Computed values

PBEsol+U+SOC gives MnGe4S5 (space group I4) (on the lattice of MnGe4Se5) a total magnetic moment per atom of 0.50 Bohr magnetons per atom. GGA-PBEsol gives AlAuTi2 (space group I4/mmm, tetragonal) (in the Hf2AuAl lattice) a total magnetic moment per atom of 0.34 Bohr magnetons per atom. DFT-LDA gives B20 MnSi a total magnetic moment per atom of 0.35 Bohr magnetons per atom. When it is measured, the saturation moment per atom is 0.2 μB (below Curie temperature). GGA-PBEsol gives Pt3Ni2 (space group P-1) (spins ferromagnetic) a total magnetic moment per atom of 0.45 Bohr magnetons per atom. PBEsol+SOC predicts that VAu3 (space group Pm-3m) (spins parallel) has a total magnetic moment per atom of 0.84 Bohr magnetons per atom. r2SCAN+rVV10 gives Cl6Li2Re (space group P-31m, trigonal) (remark: not the ground state) a total magnetic moment per atom of 0.33 Bohr magnetons per atom. r2SCAN meta-GGA predicts that GeNi2O4 (space group Fd-3m, cubic) (+3% [110] uniaxial strain) has a total magnetic moment per atom of 0.57 Bohr magnetons per atom. r2SCAN+rVV10 gives SnVPt2Se8 (space group P2/m) a total magnetic moment per atom of 0.11 Bohr magnetons per atom. r2SCAN meta-GGA predicts that Co2Cu2Ni (space group P1, triclinic) has a total magnetic moment per atom of 0.88 Bohr magnetons per atom. HSE06 hybrid DFT predicts that Nb2Co4Si3 (space group P-3m1) (on the lattice of Nb2Co4Al3) has a total magnetic moment per atom of 0.67 Bohr magnetons per atom. GGA-PBEsol gives TaNb2Cr2N5 (space group Imm2) (at 10 GPa) a total magnetic moment per atom of 0.44 Bohr magnetons per atom. WC gives Ir3Mn (space group I4/mmm, tetragonal) (++− spin pattern) a total magnetic moment per atom of 0.15 Bohr magnetons per atom. HSEsol predicts that CoNb2Ru7 (space group P3m1, trigonal) has a total magnetic moment per atom of 0.21 Bohr magnetons per atom. HSE03 predicts that O4TiV (space group Pmc2_1, orthorhombic) (ε_biax = +0.75% in the (001) plane) has a total magnetic moment per atom of 0.17 Bohr magnetons per atom. HSE06 hybrid DFT predicts that L12 Fe3Ga (space group Pm-3m) (+1.5% uniaxial strain along [111], other dimensions held) has a total magnetic moment per atom of 1.98 Bohr magnetons per atom. HSE06 hybrid DFT predicts that Au2Gd2In (space group P4/mbm, tetragonal) has a total magnetic moment per atom of 2.98 Bohr magnetons per atom. SOGGA11 predicts that CoNi5 (space group P2/m, monoclinic) ((100) plane strained biaxially by +1.5%, remaining dimensions unchanged) has a total magnetic moment per atom of 0.83 Bohr magnetons per atom. r2SCAN meta-GGA predicts that CrGaIrRu (space group R3m, rhombohedral) has a total magnetic moment per atom of 0.00 Bohr magnetons per atom. AM05+SOC gives WRu (space group Pm-3m) (on the lattice of TiRu) a total magnetic moment per atom of 0.14 Bohr magnetons per atom. DFT-LDA predicts that InNi3 (space group Pm-3m, cubic) (ferromagnetic (111) planes stacked antiferromagnetically) has a total magnetic moment per atom of 0.00 Bohr magnetons per atom. r2SCAN meta-GGA gives BaFeO6Se (space group C2, monoclinic) (↑↓↑↓ spin order) a total magnetic moment per atom of 0.00 Bohr magnetons per atom. GGA-PBEsol gives MgFeCu2N (space group P4/mmm) a total magnetic moment per atom of 0.00 Bohr magnetons per atom. WC gives Rb2CuNiCl6 (space group P-3m1) a total magnetic moment per atom of 0.10 Bohr magnetons per atom. HISS predicts that MgNi2O3 (space group Cmmm, orthorhombic) (in the MgCu2O3 lattice) (remark: doubtful: the run may have ended in a false, metastable or unconverged electronic or spin state) has a total magnetic moment per atom of 0.00 Bohr magnetons per atom.